First-principles data

formula	symmetry	functional	mean atomic volume [Å^3/atom]
Ti2CoCu	P4/mmm	PET-OMat-S (machine-learned potential)	14